Computed values

* BaPdZn$_2$Ga [Imm2], under 2 GPa pressure: r2SCAN+SOC N(E) within ~0.2 eV of E$_F$ 0.444 states/eV per atom
* Ti$_3$Ru [Immm]: DFT (r2SCAN) N(E) within ~0.2 eV of E$_F$ 1.006 states/eV per atom, average v$_F$ 2.735 10⁵ m/s
* Ba2RuAlO6 [Fm-3m], +4.5% shear strain between [110] and [001]: DFT (LDA) (remark: not the ground state) N(E) within ~0.2 eV of E$_F$ 0.441 states/eV per atom, spin polarization around the Fermi energy 13.47 %, highest spin moment of any atom 1.251 μ_B
* FeCo$_2$PdN [P4/mmm], under +3.38% shear between [110] and [001]: DFT-PBEsol N(E) within ~0.2 eV of E$_F$ 0.918 states/eV per atom, spin polarization around the Fermi energy -59.63 %, highest spin moment of any atom 2.505 μ_B, energy relative to the unstrained structure 3.454 meV/atom, shearing stress (τ) 3.054 GPa
* Hf2MoNi [P4/mmm], on the lattice of Hf2MoPd: vdW-DF3-opt1 N(E) within ~0.2 eV of E$_F$ 0.876 states/eV per atom, average v$_F$ 3.533 10⁵ m/s
* Hf$_3$Si$_2$ [P4/mbm], (110) in-plane biaxial strain of -2%: hybrid DFT (HSE06) N(E) within ~0.2 eV of E$_F$ 0.513 states/eV per atom, energy relative to the unstrained structure 13.94 meV/atom, average in-plane stress (σ$_{xx}$ + σ$_{yy}$)/2 (tensile > 0) -6.248 GPa
* Zr$_2$CO [R$\bar{3}$m], under uniaxial strain of +1% in the [0001] direction: AM05 N(E) within ~0.2 eV of E$_F$ 0.296 states/eV per atom, average v$_F$ 6.690 10⁵ m/s, energy relative to the unstrained structure 0.783 meV/atom, applied uniaxial stress (σ > 0 for tension) 2.410 GPa
* NbIrTiAl [F-43m]: DFT (r2SCAN) (remark: not the ground state) N(E) within ~0.2 eV of E$_F$ 0.318 states/eV per atom, average v$_F$ 2.607 10⁵ m/s, spin polarization around the Fermi energy -1.54 %, highest spin moment of any atom 1.725 μ_B
* Ca$_2$AgSn [P4/mmm]: hybrid DFT (HSE06) N(E) within ~0.2 eV of E$_F$ 0.367 states/eV per atom
* BaAuSn [P6$_3$/mmc]: r2SCAN+SOC N(E) within ~0.2 eV of E$_F$ 0.957 states/eV per atom
* TiCo$_2$Al$_2$ [I4/mmm], under 4 GPa pressure: optB86b-vdW N(E) within ~0.2 eV of E$_F$ 0.916 states/eV per atom, spin polarization around the Fermi energy -24.40 %, highest spin moment of any atom 1.234 μ_B
* Zr$_3$TiP$_2$S$_4$ [Pm]: r2SCAN+D3(BJ) N(E) within ~0.2 eV of E$_F$ 0.430 states/eV per atom